{"formula": "Mg2Se4Sn", "sg": "Pnma", "xc": "r²SCAN+rVV10", "average electron effective mass [m0]": 0.51}
{"formula": "Al3F12KRb2", "sg": "R-3m", "xc": "r²SCAN", "average electron effective mass [m0]": 0.54}
{"formula": "K4MnCl6 (potassium hexachloromanganate(II))", "sg": "Im-3m", "xc": "r²SCAN+U+rVV10", "average electron effective mass [m0]": 0.49}
{"formula": "Cd2Cl8InTl", "sg": "C2/m", "xc": "r²SCAN+rVV10", "average electron effective mass [m0]": 0.70}
{"formula": "C12H15ClN2OS", "sg": "P-1", "xc": "r²SCAN+rVV10", "average electron effective mass [m0]": 7.60}
{"formula": "Cl5Cs2MgTl", "sg": "Immm", "xc": "r²SCAN+rVV10", "average electron effective mass [m0]": 1.20}
{"formula": "Na3MnF6 (sodium hexafluoromanganate(III))", "sg": "P2_1/c", "xc": "r²SCAN+U", "average electron effective mass [m0]": 17.00}
{"formula": "Mg4O9Sb2", "sg": "P-3c1", "xc": "r²SCAN", "average electron effective mass [m0]": 0.39}
{"formula": "NASICON-type As3Hf2NaO12", "xc": "r²SCAN", "average electron effective mass [m0]": 0.56}
{"formula": "Ni(SO4)2", "sg": "R3", "xc": "r²SCAN+U", "average electron effective mass [m0]": 4.60}
{"formula": "Cs2LiSb2Ti", "sg": "Ibam", "xc": "r²SCAN+rVV10", "average electron effective mass [m0]": 1.20}
{"formula": "BaIn2O7Zn3", "sg": "P6_3mc", "xc": "r²SCAN", "average electron effective mass [m0]": 0.23}
{"formula": "As2Au2K3Rb", "sg": "Pm", "xc": "r²SCAN+rVV10", "average electron effective mass [m0]": 0.33}
{"formula": "BeHgO2", "sg": "I-42d", "xc": "r²SCAN", "average electron effective mass [m0]": 0.30}
{"formula": "BaCrLi3N3", "sg": "R-3", "xc": "r²SCAN", "average electron effective mass [m0]": 4.60}
{"formula": "Cl2FrKO8", "sg": "R-3m", "xc": "r²SCAN", "average electron effective mass [m0]": 0.53}